Computed values

GGA-PBEsol run on Al2 Ir1 Ru3 Ti2 (#123), Co incorporated on the Ru sublattice (CoRu) (next to 4 Al and 4 Ti), site fraction 1/12 finished: N(E) within ~0.4 eV of EF = 0.305 states/eV per atom
HSE run on ordered Ta0.5Nb0.5Sn2 (#140), neutral antisite Nb on the Sn sublattice (NbSn), 24-atom simulation cell finished: N(E) within ~0.4 eV of EF = 0.443 states/eV per atom
HSE run on O6 Os1 Sr2 Ti1 (#225) finished: N(E) within ~0.4 eV of EF = 0.434 states/eV per atom
HSE06+D3(BJ) run on Sb6S2Se2Te5 (P-1) (remark: doubtful) finished: N(E) within ~0.4 eV of EF = 0.031 states/eV per atom
r²SCAN run on N5 Nb1 V3 (#8) finished: N(E) within ~0.4 eV of EF = 0.414 states/eV per atom, mixing enthalpy with respect to I4/m Nb4N5 and I4/m V4N5 = 19.27 meV/atom
BEEF-vdW run on Ca4LaY3Te8 (R-3m), Se substituting for Te (next to 3 Ca, 1 La and 2 Y), 1 in 16 finished: N(E) within ~0.4 eV of EF = 0.504 states/eV per atom
OFR2 run on Au3 Pt2 Y3 (#157) finished: N(E) within ~0.4 eV of EF = 0.551 states/eV per atom
r²SCAN+SOC run on Hf4NbC2N3 (Cm), H substituting for C (site 1 of 2), 1 in 6 finished: N(E) within ~0.4 eV of EF = 0.289 states/eV per atom
GGA-PBEsol run on Ta3Pd2 (I4/mmm) (remark: doubtful: it relaxed to a cell whose proportions differ from the given one's by over 8%) finished: N(E) within ~0.4 eV of EF = 0.724 states/eV per atom
TM run on VIr3 (Pm-3m), Pd substituting for Ir, 1 in 24 finished: N(E) within ~0.4 eV of EF = 0.644 states/eV per atom
GGA-PBEsol run on Ru2Co3Ni5Ag6 (P1) finished: N(E) within ~0.4 eV of EF = 1.132 states/eV per atom, spin polarization ratio near the Fermi energy = -47.05 %, largest local magnetic moment (spin contribution) = 1.816 Bohr magnetons, mixing enthalpy with respect to Cm RuCo4Ag3 and Cm RuNi4Ag3 = -1.361 meV/atom
r²SCAN run on Y4AsPSe2 (P2/m), neutral Y vacancy (next to 1 As, 2 P and 3 Se), 32-atom cell finished: N(E) within ~0.4 eV of EF = 0.271 states/eV per atom